Q: What does r²SCAN give for Gd-substituted polar orthorhombic HfO2 with Gd on 6.25% of cation sites and 1.56% of the O sites vacant to compensate it ((111) thin film, in-plane biaxial strain -3%, one Hf30Gd2O63 quasirandom supercell, homogeneous ferroelectric switching along the Pbcm path in which O²⁻ penetrates the cation planes) (remark: not checked against measurements)?
A: The transition-state energy for polarization switching, relative to the initial polar state is 150.1 meV per formula unit, the energy of the polarization-reversed state with respect to the starting state, for a fixed dopant arrangement is 12.4 meV per formula unit and the ½ΔP on switching, c-axis component is 67.1 μC/cm2.

Task: estimate the GGA-PBEsol result for Cr-substituted polar orthorhombic Hf0.5Zr0.5O2 with Cr on 12.5% of cation sites and 3.12% of the O sites vacant to compensate it (zero stress, single Hf14Zr14Cr4O62 SQS cell, homogeneous polarization switching with polar and spacer layers interchanged) (remark: not checked against measurements).
Answer: transition-state energy for polarization switching, relative to the initial polar state 25.3 meV per formula unit, energy of the polarization-reversed state with respect to the starting state, for a fixed dopant arrangement -1.0 meV per formula unit and ½ΔP on switching, c-axis component 40.0 μC/cm2

Task: estimate the GGA-PBEsol result for Y-doped ferroelectric HfO2 (Pca21, 12.5% cation substitution, 3.12% of O sites vacant for charge compensation) with dopants filling adjacent (001) cation planes one after another (homogeneous switching, Pca2_1 → Pbcm → Pca2_1 with O crossing the cation planes, stress-free Hf28Y4O62 cell) (remark: not checked against measurements; a more distorted form of the stress-free polar phase is lower; includes an atom's hop to another site).
Answer: transition-state energy for polarization switching, relative to the initial polar state 169.2 meV per formula unit, energy of the polarization-reversed state with respect to the starting state, for a fixed dopant arrangement 18.6 meV per formula unit and ½ΔP on switching, c-axis component 71.2 μC/cm2

Task: estimate the HSE06 on r2SCAN+rVV10 geometries result for polar orthorhombic (Pca21) Hf0.5Zr0.5O2 with Mg on 6.25% of the cation sites and compensating vacancies on 3.12% of the O sites ((111) film at 0% biaxial strain, one quasi-random Hf15Zr15Mg2O62 cell, uniform polarization reversal with oxygen crossing the cation planes, through Pbcm) (remark: not checked against measurements).
Answer: transition-state energy for polarization switching, relative to the initial polar state 183.2 meV per formula unit

Q: What does DFT-LDA give for polar orthorhombic (Pca21) HfO2 with Sc on 6.25% of the cation sites and P on 6.25% of the cation sites (stress-free, one quasi-random Hf28Sc2P2O64 cell, lowest unconstrained path found for polarization reversal in 32 formula units) (remark: not checked against measurements; the path passes a structure below both polar states; its saddle is one of uniform reversal)?
A: The transition-state energy for polarization switching, relative to the initial polar state is 20.3 meV per formula unit.

Q: What does r2SCAN+rVV10 give for wurtzite Al0.75Sc0.25N with compensating vacancies on 2.08% of the cation sites and compensating vacancies on 2.08% of the N sites (stress-free, one quasi-random Al35Sc12N47 cell, uniform polarization reversal through the layered hexagonal structure) (remark: not checked against measurements)?
A: The transition-state energy for polarization switching, relative to the initial polar state is 90.0 meV per formula unit and the energy of the polarization-reversed state with respect to the starting state, for a fixed dopant arrangement is 2.3 meV per formula unit.

Task: estimate the DFT-LDA result for Sr,Ta-codoped polar orthorhombic ZrO2 (Pca2₁) with 6.25% Sr and 12.5% Ta on the cation sites (cell relaxed to zero stress, single Zr26Ta4Sr2O64 SQS, all units switched together via the tetragonal structure) (remark: not checked against measurements; probably an upper bound; the tetragonal structure is distorted).
Answer: transition-state energy for polarization switching, relative to the initial polar state 27.6 meV per formula unit

Task: estimate the r2SCAN+rVV10 result for wurtzite-type AlN substituted with magnesium on 18.8% of the cation sites and compensating nitrogen vacancies on 6.25% of the nitrogen sites (zero stress, single Al39Mg9N45 SQS, lowest-energy unconstrained switching path found, 48 f.u. reversed) (remark: not checked against measurements).
Answer: transition-state energy for polarization switching, relative to the initial polar state 70.1 meV per formula unit